| Crystal | Space group | System | Functional | Remark | Result |
|---|---|---|---|---|---|
| PtVSi | P63/mmc | -1.5% (0001) biaxial strain | GGA-PBEsol | - | DOS within ~0.2 eV of E_F 0.897 states/eV per atom; spin polarisation in the vicinity of the Fermi level 11.92 %; maximum local spin moment 0.346 μB; E(ε) − E(0) 9.314 meV/atom; average in-plane stress (σ_xx + σ_yy)/2 (tensile > 0) -7.365 GPa |
| ZrTaSi2 | Pmmn | - | GGA-PBEsol | - | DOS within ~0.2 eV of E_F 0.426 states/eV per atom |
| HfWTa2Si4 | Pm | - | revTPSS | - | DOS within ~0.2 eV of E_F 0.474 states/eV per atom |
| Ag2PbGeS4 | C2/m | constrained to the Na2PbGeS4 lattice | LAK | - | DOS within ~0.2 eV of E_F 0.334 states/eV per atom |
| MnFe4 | I4/mmm | - | GGA-PBEsol | doubtful | DOS within ~0.2 eV of E_F 0.966 states/eV per atom; spin polarisation in the vicinity of the Fermi level 8.60 %; maximum local spin moment 2.419 μB |
| ZrNb5 | P2/m | ε_[010] = +1.5%, uniaxial | GGA-PBE | - | DOS within ~0.2 eV of E_F 1.514 states/eV per atom; E(ε) − E(0) 0.540 meV/atom; uniaxial stress (tension positive) 0.804 GPa |
| fluorite-type cobalt disilicide | Fm-3m | [111] axis strained by +2%, remaining dimensions unchanged | GGA-PBE | - | DOS within ~0.2 eV of E_F 0.363 states/eV per atom; ⟨v_F⟩ 7.130 10⁵ m/s; E(ε) − E(0) 4.467 meV/atom; uniaxial stress (tension positive) 5.519 GPa |
| Pd3Au3Sn2 | Pmm2 | -2.4% biaxial strain in the (001) plane | GGA-PBE | - | DOS within ~0.2 eV of E_F 0.420 states/eV per atom |